First-principles data

ZnO (zinc oxide), N_O–V_O complex, charge state +2, Cs symmetry | DFT-r2SCAN | average N–Zn bond length over 2 bonds to the defect N: 1.898 angstrom | total spin magnetic moment: 1 Bohr magnetons